| Compound | Space group | System | Method | Remark | Substitution energy E_sub [eV] |
|---|---|---|---|---|---|
| Mg3RhAg2 | P4/mmm | manganese on the magnesium site (13-fold site), 1 of 12 replaced | r2SCAN+rVV10 | - | 0.25 |
| TiPt4Se10 | P-3m1 | aluminum on the platinum site (site 1 of 2), 1 of 12 replaced | HSE06+D3(BJ) | doubtful: it includes the strain energy of another functional's geometry | -1.29 |